tellurantimony (antimony telluride), molybdenum interstitial defect
functional: DD-RSH-CAM
remark: this charge state isn't settled
nearest-neighbour distance dNN of Mo (neighbour: Te), charge +2: 2.84 angstrom
nearest-neighbour distance dNN of Mo (neighbour: Sb), charge 0: 2.74 angstrom

α-germanium telluride (R3m), molybdenum-on-germanium substitution
functional: DD-RSH-CAM
nearest-neighbour distance dNN of Mo (neighbour: Te), charge +1: 2.82 angstrom
displacement of Mo from the lattice site in charge state +1: 0.29 angstrom
nearest-neighbour distance dNN of Mo (neighbour: Te), charge 0: 2.86 angstrom
displacement of Mo from the lattice site in charge state 0: 0.25 angstrom